Computed values

Crystal  Symmetry  Case  Functional  Remark  Calculated band gap [eV]
La4Te3SeS3  C2  -  r2SCAN+SOC  -  1.94
MnV3Se8  P-3m1  -  HSE06  -  0.00
BaAuSn  P63/mmc  +1.5% biaxial strain in the (11-20) plane  HSE06  -  0.00
Ca4Sc6O13  I-43m  -  HSE12s  -  5.38
ordered Ga0.4Al0.6Sb  Cm  -  PBEsol  -  0.78
CsLiCu2Br4  I222  -  rSCAN  -  2.62
Y2NiPtC  P4/mmm  -  PBEsol  -  0.00
ordered Mg0.25Hg0.75O  P-43m  -  r2SCAN  -  0.00
SrGa3Si  I4mm  using the SrAl3Si cell parameters  HISS  -  0.00
CsSrCO3F  P-6m2  -  r2SCAN  -  4.88
SnSi2  I-4m2  -  r2SCAN  -  0.43
RbIF  I4/mmm  using the CsIF cell parameters  HSE06  -  2.73
NaNCO  R-3  using the AgNCO cell parameters  CAM-B3LYP  -  9.30
CsSbTe2  R3m  -  r2SCAN  -  0.90
CsScS2  R-3m  -  evGW0@r2SCAN  -  3.48
CuAu-ordered GaAlAs2  P-4m2  -  HSE06  -  1.88
Zr2VC2N  I4/mmm  on the lattice of Zr2TaC2N  r2SCAN  -  0.00
CuHgAs  P63mc  -  HSEsol  doubtful: it relaxed to a cell whose proportions differ from the given one's by over 8%  0.00
ScHfAuZn  P4mm  -  PBEsol  -  0.00
ordered InTe0.5S2.5  P1  -  GW (G₀W₀@HSE06)  -  3.22
PbZnS2  Pmn21  at 1 GPa  HSE06  -  0.94
RbYSeTe  R3m  -  HSE06  -  2.19
BaSr2In4O9  R32  -  revM06  -  4.84
Nb4C2SnS  P-6m2  -  r2SCAN  -  0.00